DFT results

ωB97X-D3(BJ) gives gaseous ZrEt⁻ (triplet, anion of: ethylzirconium) a zero-point energy of 1.672 eV, a harmonic frequency of the softest vibrational mode of 103 cm-1 and a largest harmonic wavenumber of 3077 cm-1.
r2SCAN with a full core hole gives an O atom (neighbours Ga at 1.87 Å (which has 4 O), In at 2.16 Å (5 O), Zn at 2.26 Å (5 O), In at 2.34 Å (5 O); 2.39 Å from the defect) at an O vacancy (charge +2; the missing O was bonded to 3 In and 1 Zn; nearest metals Zn at 1.7 Å, In at 2.2 Å, In at 2.3 Å, Ga at 3.1 Å and Ga at 3.3 Å) in InGaZnO4 in the amorphous phase (convolved with a 1 eV broadening function, energies calibrated on the observed peak of ZnO) (remark: not checked against measurements; a learned potential made the glass; includes a lasting rearrangement of the glass) an absolute height of the 1st of 2 peaks in the oxygen K-edge absorption spectrum of 1.13 Mb and a σ_peak (O K-edge, 2nd of 2 peaks) of 0.99 Mb.
CCSD(T)//ωB97X-D3(BJ) predicts that the gas-phase dissociative ionization e⁻ + PHBr → PBr + H⁺ + 2 e⁻ (remark: not checked against measurements) has a minimum energy thermochemically required for the reaction at 0 K of 16.62 eV.
ωB97X-D3(BJ) predicts that the abstraction reaction RhCl(PF3)2 + H → Rh(PF3)2 + HCl in the gas phase has a ΔS_rxn at 298 K and 1 bar of 48.4 J/(mol K) and a zero-point energy correction to the reaction enthalpy of 11.0 kJ/mol.
rev-vdW-DF2 predicts that AlClF(a) → AlCl(a) + F(a) on NiAl(110)-Al/Ni (remark: this method missed its lab check) has a reaction barrier measured from the adsorbed reactant of 0.79 eV.
transition-state theory on PBE0-D3(BJ) predicts that the gas-phase reaction SeH(NiPr2) → SeH(NHiPr) + propene (remark: not checked against measurements) has a decadic logarithm of k∞ in s⁻¹ at a temperature of 200 °C of -14.8, a decadic logarithm of k∞ in s⁻¹ at a temperature of 300 °C of -9.8 and a decadic logarithm of k∞ in s⁻¹ at a temperature of 400 °C of -6.3.
DFT-r2SCAN predicts that an O atom (bonded to 4 In at 2.15 to 2.22 Å) (the 2nd highest in coupling of 3 such) in amorphous 5:1:3 indium-gallium-zinc oxide (sample 1, generated by quenching, no defect introduced) (remark: such values missed their lab check; a learned potential made the glass) has a C_Q (e²qQ/h) of ¹⁷O of -2.09 MHz and a η (EFG) of 0.58.
r2SCAN with HSE06 band edges predicts that a substitutional germanium impurity at the silicon site (Ge_Si) in alpha-Si3N4 (6c site, 4 N neighbors, mean distance 1.74 Å, chemical potentials giving the lowest formation energy: Δμ(Ge) = 0 eV, Δμ(Si) = -1.6 eV (elemental references)) (remark: not checked against measurements) has an E_f(q = 0, E_F = E_VBM) of 1.07 eV, an E_f(q = -1, E_F = E_VBM) of 6.81 eV, an E_f(q = -2, E_F = E_VBM) of 11.01 eV and a formation energy ΔE_f with the Fermi level at the center of the bandgap of 1.07 eV.